Compound, Symmetry, Case, Theory, Result, measured
BaZnGa2Si, I-4m2, -, r2SCAN, mass density 5.720 g/cm³; ⟨d_NN⟩ 2.783 Å; lattice parameter along the a axis 4.503 Å; unit-cell parameter c 10.60 Å; mean distance d_avg of the 4 nearest atoms from the Si site 2.618 Å, -
Zn₃HgS₂Se₂, R3m, -, r2SCAN, mass density 5.663 g/cm³; ⟨d_NN⟩ 2.414 Å; lattice parameter along the a axis 3.993 Å; unit-cell parameter c 39.42 Å; mean distance d_avg of the 4 nearest atoms from the Zn site 2.427 Å, -
As₂Al₂N₃P, Pmm2, -, r2SCAN, mass density 4.037 g/cm³; ⟨d_NN⟩ 1.987 Å; lattice parameter along the a axis 3.458 Å; b-axis length 6.598 Å; unit-cell parameter c 4.989 Å; mean distance d_avg of the 3 nearest atoms from the As site 2.173 Å, -
calcium hydride, P4₂/mnm, -, r2SCAN, mass density 1.482 g/cm³; ⟨d_NN⟩ 2.241 Å; lattice parameter along the a axis 5.081 Å; unit-cell parameter c 3.654 Å; min. NN distance for Ca 2.241 Å, "CaH2 (orthorhombic, Pnma): density = 1.9 g/cm³ (calculated from unit cell)"
MgGeSb₂, I4̄2d, -, r2SCAN, mass density 4.495 g/cm³; ⟨d_NN⟩ 2.697 Å; lattice parameter along the a axis 6.428 Å; unit-cell parameter c 12.18 Å; mean distance d_avg of the 4 nearest atoms from the Sb site 2.737 Å, -
Sr₆SiGeO₂, Imm2, -, HSE06, mass density 4.265 g/cm³; ⟨d_NN⟩ 2.671 Å; lattice parameter along the a axis 7.113 Å; b-axis length 10.08 Å; unit-cell parameter c 7.149 Å; average distance from Si to its 12 nearest neighbors 3.574 Å, -
LaSc2Br3At6, Cm, -, r2SCAN+D3(BJ), mass density 6.087 g/cm³; ⟨d_NN⟩ 2.898 Å; lattice parameter along the a axis 7.320 Å; b-axis length 15.84 Å; unit-cell parameter c 8.829 Å; interaxial angle β in the conventional cell 112.9 degrees, -
AlIn₃S₄, Pm3̄m, -, PBEsol, mass density 5.008 g/cm³; ⟨d_NN⟩ 2.746 Å; lattice parameter along the a axis 5.492 Å; mean distance d_avg of the 6 nearest atoms from the S site 2.746 Å, -
SrCdAgSn₂, I4̄m2, -, r2SCAN, mass density 6.762 g/cm³; ⟨d_NN⟩ 2.992 Å; lattice parameter along the a axis 4.688 Å; unit-cell parameter c 12.19 Å; mean distance d_avg of the 4 nearest atoms from the Cd site 2.859 Å, -
Pd₃In₂, I4/mmm, -, r2SCAN, mass density 10.77 g/cm³; ⟨d_NN⟩ 2.749 Å; lattice parameter along the a axis 3.322 Å; unit-cell parameter c 15.33 Å; mean distance d_avg of the 8 nearest atoms from the In site 2.793 Å, -
Mn₃Pd₂PtNi₆, C2/m, -, r2SCAN, mass density 10.23 g/cm³; ⟨d_NN⟩ 2.597 Å; lattice parameter along the a axis 8.989 Å; b-axis length 5.230 Å; unit-cell parameter c 6.384 Å; interaxial angle β in the conventional cell 90.53 degrees, -
NaInSnO₄, I4̄, -, r2SCAN, mass density 4.202 g/cm³; ⟨d_NN⟩ 2.025 Å; lattice parameter along the a axis 5.251 Å; unit-cell parameter c 9.188 Å; mean distance d_avg of the 4 nearest atoms from the Sn site 1.957 Å, -
Y4N2O3, C2/m, -, r2SCAN, mass density 5.070 g/cm³; ⟨d_NN⟩ 2.244 Å; lattice parameter along the a axis 11.25 Å; b-axis length 3.420 Å; unit-cell parameter c 8.736 Å; interaxial angle β in the conventional cell 122.8 degrees, -
K₃Br₂ClF₆, C2/m, -, PBEsol, mass density 2.566 g/cm³; ⟨d_NN⟩ 2.119 Å; lattice parameter along the a axis 7.452 Å; b-axis length 12.91 Å; unit-cell parameter c 5.916 Å; interaxial angle β in the conventional cell 104.1 degrees, -
SnVTe₄, P6̄m2, -, r2SCAN+rVV10, mass density 6.522 g/cm³; ⟨d_NN⟩ 2.880 Å; lattice parameter along the a axis 3.687 Å; unit-cell parameter c 14.71 Å; mean distance d_avg of the 6 nearest atoms from the Sn site 3.030 Å, -
Y₂NiZnC, P4/mmm, -, r2SCAN, mass density 5.757 g/cm³; ⟨d_NN⟩ 2.344 Å; lattice parameter along the a axis 4.980 Å; unit-cell parameter c 3.650 Å; mean distance d_avg of the 8 nearest atoms from the Zn site 3.087 Å, -
rhodium metal, I4/mmm, -, r2SCAN, mass density 12.16 g/cm³; ⟨d_NN⟩ 2.655 Å; lattice parameter along the a axis 3.254 Å; unit-cell parameter c 2.655 Å; mean distance d_avg of the 10 nearest atoms from the Rh site 2.656 Å, "Rh (ccp, Fm-3m): density = 12.41 g/cm³ (293 K)"
Ti2Zr3S4Se6, P3m1, -, rVV10, mass density 4.597 g/cm³; ⟨d_NN⟩ 2.608 Å; lattice parameter along the a axis 3.682 Å; unit-cell parameter c 29.89 Å; mean distance d_avg of the 6 nearest atoms from the Zr site 2.660 Å, -
Cs₃KAu₂Bi₂, Pm, -, r2SCAN, mass density 6.106 g/cm³; ⟨d_NN⟩ 3.196 Å; lattice parameter along the a axis 6.645 Å; b-axis length 7.354 Å; unit-cell parameter c 7.484 Å; interaxial angle β in the conventional cell 111.7 degrees, -
TaNiSi, F-43m, -1% biaxial strain in the (001) plane, r2SCAN, mass density 10.06 g/cm³; ⟨d_NN⟩ 2.430 Å; shortest Ni–neighbor distance in the first coordination shell 2.430 Å; maximum first-shell Ni–neighbour separation r_max 2.430 Å; lattice strain perpendicular to the (001) planes 1.029 %, -
RbKCdS2, I-4m2, -, HSE06, mass density 3.178 g/cm³; ⟨d_NN⟩ 3.021 Å; lattice parameter along the a axis 4.678 Å; unit-cell parameter c 14.38 Å; mean distance d_avg of the 4 nearest atoms from the K site 2.803 Å, -
Zr3Nb2TiN6, P3m1, -, r2SCAN, mass density 7.337 g/cm³; ⟨d_NN⟩ 2.218 Å; lattice parameter along the a axis 3.073 Å; unit-cell parameter c 16.36 Å; mean distance d_avg of the 6 nearest atoms from the Ti site 2.186 Å, -
Ta₂CuAl₅, P4/mmm, -, r2SCAN, mass density 7.523 g/cm³; ⟨d_NN⟩ 2.690 Å; lattice parameter along the a axis 3.805 Å; unit-cell parameter c 8.545 Å; mean distance d_avg of the 12 nearest atoms from the Ta site 2.804 Å, -
Mg2Zn3S2Te3, Imm2, -, r2SCAN, mass density 4.368 g/cm³; ⟨d_NN⟩ 2.488 Å; lattice parameter along the a axis 4.186 Å; b-axis length 21.44 Å; unit-cell parameter c 5.860 Å; average distance from Zn to its 4 nearest neighbors 2.526 Å, -
CsKRb₂Br₄F₄, Amm2, -, r2SCAN, mass density 3.740 g/cm³; ⟨d_NN⟩ 2.542 Å; lattice parameter along the a axis 5.769 Å; b-axis length 5.769 Å; unit-cell parameter c 19.70 Å; average distance from Cs to its 5 nearest neighbors 2.905 Å, -
Au₃Cd₂, I4/mmm, -, r2SCAN, mass density 14.62 g/cm³; ⟨d_NN⟩ 2.888 Å; lattice parameter along the a axis 3.212 Å; unit-cell parameter c 17.97 Å; mean distance d_avg of the 12 nearest atoms from the Cd site 3.002 Å, -
NaBVO₄, I4̄, -, HSE06, mass density 2.897 g/cm³; ⟨d_NN⟩ 1.640 Å; lattice parameter along the a axis 4.817 Å; unit-cell parameter c 7.348 Å; mean distance d_avg of the 4 nearest atoms from the V site 1.776 Å, -
Ta5Pt, Cmmm, -, r2SCAN, mass density 17.48 g/cm³; ⟨d_NN⟩ 2.818 Å; lattice parameter along the a axis 4.583 Å; b-axis length 9.960 Å; unit-cell parameter c 4.577 Å; mean distance d_avg of the 8 nearest atoms from the Pt site 2.824 Å, -
Tl₂NaIrF₆, Fm3̄m, -, HSE06, mass density 7.627 g/cm³; ⟨d_NN⟩ 2.254 Å; lattice parameter along the a axis 8.630 Å; mean distance d_avg of the 12 nearest atoms from the Tl site 3.054 Å, -
Mg₂IrCuN₂, Pmmm, -, r2SCAN, mass density 6.856 g/cm³; ⟨d_NN⟩ 1.989 Å; lattice parameter along the a axis 3.627 Å; b-axis length 3.649 Å; unit-cell parameter c 6.082 Å; mean distance d_avg of the 4 nearest atoms from the Mg site 2.371 Å, -
Lu₃Al, Pm3̄m, -, PBEsol, mass density 9.592 g/cm³; ⟨d_NN⟩ 3.233 Å; lattice parameter along the a axis 4.572 Å; mean distance d_avg of the 12 nearest atoms from the Lu site 3.233 Å, -
TaTi2AlB, P4/mmm, -, r2SCAN, mass density 6.702 g/cm³; ⟨d_NN⟩ 2.304 Å; lattice parameter along the a axis 4.235 Å; unit-cell parameter c 4.345 Å; mean distance d_avg of the 2 nearest atoms from the Ta site 2.172 Å, -